Sr3As2O6 (R-3m, No. 166) by r²SCAN => magnetic moment 0.0 μB per atom
LaIr2Si2 (I4/mmm) by r²SCAN => bulk modulus K 156 GPa